{"compound": "reaction Mo((CH3)3CN)2(N(CH3)2)2* → Mo((CH3)3CN)(N(CH3)2)2* + (CH3)3CN* on Mo(321) precovered with 1.8 (CH3)3CN per nm²", "system": "lateral cell area: 1.67 nm²", "method": "r2SCAN+rVV10//rev-vdW-DF2", "remark": "the same calculation in rev-vdW-DF2 missed its lab check on clean surfaces' barriers; the clean surface's value is doubtful", "transition-state destabilization relative to the clean surface, both energies referenced to the gas (positive = less stable) [eV]": 1.61}
{"compound": "Ir(cyclo[C(CH2)CHCHCHCH])(a) → Ir(a) + cyclo[C(CH2)CHCHCHCH](a) on the Ir(211) facet precovered by O at 3.7 per nm²", "system": "lateral cell area: 1.09 nm²", "method": "RPBE//rev-vdW-DF2", "remark": "the barrier may be far too high, as the path may not begin at the reactant's lowest pose; the layer rearranges into a higher form than its reference, and a lower one may exist; the clean surface was searched harder than the layer; DFT didn't follow the whole path; it binds differently on the clean surface", "transition-state destabilization relative to the clean surface, both energies referenced to the gas (positive = less stable) [eV]": 1.76}
{"compound": "conversion of surface-bound CH3CH2OH to surface-bound CH3CH2O and one H adatom on Ru(0001) with acac preadsorbed at an areal density of 2.5 nm⁻²", "system": "1.59 nm² cell, acac: acetylacetonate", "method": "RPBE//rev-vdW-DF2", "remark": "the barrier may be too high, as the path starts above the reactants' lowest state; the clean surface's cell may differ in width", "transition-state destabilization relative to the clean surface, both energies referenced to the gas (positive = less stable) [eV]": 0.17}
{"compound": "NH3(a) → NH2(a) + H(a) on Rh(111) precovered with 1.3 hexafluoroacetylacetonato ligands/nm²", "system": "1.57 nm² cell, hfac: hexafluoroacetylacetonate", "method": "r2SCAN+rVV10//rev-vdW-DF2", "remark": "the same calculation in rev-vdW-DF2 missed its lab check on clean surfaces' barriers; the slab's lower magnetic state isn't used; the clean surface's cell may differ in width", "transition-state destabilization relative to the clean surface, both energies referenced to the gas (positive = less stable) [eV]": -0.14}